{"compound": "aluminium nitride", "system": "complex of a Ge-on-Al substitution and an Y-on-Al substitution, charge 0, spin 1/2, about C1 symmetry, nucleus: Al with 4 N at 1.83 to 1.91 Å, 3.19 Å from the atom with the most spin", "method": "HSE06 hybrid DFT", "remark": "this charge is never the stable one; the isotropic part lacks core polarization", "a_iso(²⁷Al) [MHz]": 10.7, "²⁷Al dipolar hyperfine coupling b (A∥ = a_iso + 2b) [MHz]": 1.37}
{"compound": "alpha-aluminium oxide", "system": "complex of a Ca-on-Al substitution and a Zn-on-Al substitution, charge -1, spin 1/2, about C1 symmetry, nucleus: Al with 6 O at 1.82 to 1.97 Å, 1.97 Å from the atom with the most spin", "method": "r2SCAN on HSE06 geometries", "remark": "the isotropic part lacks core polarization", "a_iso(²⁷Al) [MHz]": -13.9, "²⁷Al dipolar hyperfine coupling b (A∥ = a_iso + 2b) [MHz]": 0.58}